First-principles data

We ran RPBE//rev-vdW-DF2 on SiBrI2 on (110)-oriented tetragonal MoSi2 with a mixed Mo/Si terminating layer (remark: the same calculation in rev-vdW-DF2 missed its lab check; some starts fell apart, so it may be short-lived) and found that its formation energy w.r.t. HBr(g) + SiH4(g) + HI(g) + H2(g) is -3.38 eV.